Calculated properties

Calculations on an O atom (bonded to 1 Ga and 2 Zn; to 1 In, 1 Ga and 2 Zn without the defect; 3.02 Å from the defect) at an O vacancy (charge 0; the missing O was bonded to 1 In and 2 Zn; nearest metals In at 2.0 Å, Zn at 2.2 Å, Zn at 2.6 Å, Ga at 3.1 Å and Ga at 3.3 Å) in low-density non-crystalline InGaZnO<sub>4</sub> (mass density 4.75 g/cm³) with r2SCAN (remark: not checked against measurements; a learned potential made the glass; includes a lasting rearrangement of the glass; with the core hole its sign may differ) yield an O 1s binding energy shift in the initial-state approximation, relative to the O mean in the pristine film of -0.35 eV and an initial-state O 1s core-level shift (CLS) from the same atom's binding energy in the pristine structure of -0.32 eV.